HSE06 gives Hf₄Ti₃C₂N₅ (R3m) a DOS near E_F (about ±0.4 eV) of 0.242 states/eV per atom.
r²SCAN gives a Si_Al center in Sc₄Cu₂GaAl (R3̄m) (on 1 of 4 sublattice sites) an energy of substitution of -0.7 eV.
PBEsol+DMFT predicts that a Cd_Al center in B2 cobalt monoaluminide (on 1 of 16 sublattice sites) has a largest long-lived d-shell local moment in the paramagnetic state of 0.134 μB and a largest instantaneous d-electron local moment of 1.321 μB.
LDA predicts that a Ba₂ZnAsSb(1 0 0) slab (P2₁/m) (14.9 Å thick layer) has an electron affinity (EA) of 2.8 eV.
HSE06 gives a LiVTiSe₄(0 1 0) slab (Cm) (3.5 Å thick layer) an electron affinity (EA) of 4.6 eV.
r2SCAN+D3(BJ)+SOC predicts that a sheet of TeSe2 (C2) (1 layer) has a cleavage energy of 0.4 J/m^2.
PBEsol predicts that a Re_Nb center in Cr3Si-type Nb₃Si (on 1 of 24 sublattice sites) has an energy of substitution of -0.3 eV.
MS1 predicts that the (110) surface of Mg2Au3Bi (P4/mmm) (9.4 Å film) (remark: doubtful) has a DOS near E_F (about ±0.2 eV) of 0.285 states/eV per atom.
BEEF-vdW predicts that the (110) surface of SrMg2Au (Cmcm) (16.4 Å film) has a workfunction of 3.6 eV.
MACE-MPA-0 (machine-learned potential) predicts that TiRu₅Si₄ (P4/mmm) has a formation energy of -0.7 eV/atom.
r²SCAN predicts that a Zr_Ti center in TiAl₂ (Cmmm) (on 1 of 12 sublattice sites) has a cell length a of 3.929 angstrom, a b of 12.15 angstrom, a c of 3.997 angstrom, an avg. dopant–NN distance (12 neighbors) of 2.873 angstrom and a relative variation of the volume per atom of 1.237 %.
PET-OMat-S (machine-learned potential) gives La₃Ni₄Ga₂ (C2/m) a formation energy of -0.5 eV/atom.